Calculated properties

compound	symmetry	functional	remark	result
orthorhombic Hf3ZrB4N	Pmmm, orthorhombic	PBEsol	-	G-modulus 183 GPa; Young's modulus (Y) 438 GPa
tetragonal Hg2PoSe(102) surface	I-42d, tetragonal	r2SCAN+rVV10	perhaps lowered by a distortion	specific surface energy 0.25 J/m2
WMoO6	Pc	HSE06	-	calculated E_g 3.07 eV
GeBr4	I-43m	r2SCAN+rVV10	-	formation energy -0.63 eV per atom
TiNb5SnTe	Fmmm	r2SCAN+rVV10	the magnetic order is undecided	net magnetization 0.00 μB per atom
hexagonal TiMoC2	P63/mmc, hexagonal	r2SCAN	-	mass per unit volume 6.91 g/cm³; atomisation energy per atom 7.01 eV per atom; total density of states (TDOS) at E_F 0.081 per eV per atom
hexagonal thulium borate	P-62c, hexagonal	PBE0	without LO-TO splitting	top zone-centre optical mode 1262 1/cm
NaCaLa6Al12Th8Si12O20	R-3m	r2SCAN	-	formation energy -2.25 eV per atom
monoclinic Ag3Cu5O4	C2/m, monoclinic	r2SCAN+U	-	mass per unit volume 6.65 g/cm³; decomposition energy ΔE_d (compound minus competing phases) 101 meV atom⁻¹
orthorhombic Li6WNiAs4	I222, orthorhombic	r2SCAN+rVV10	-	V/N 16.9 Å^3/atom
cubic RbBaSb	F-43m, cubic	r2SCAN	-	mass per unit volume 4.26 g/cm³; decomposition energy ΔE_d (compound minus competing phases) 275 meV atom⁻¹; atomisation energy per atom 2.50 eV per atom
monoclinic Mg2In4Se3S5	Cm, monoclinic	r2SCAN+rVV10	-	net magnetization 0.00 μB per atom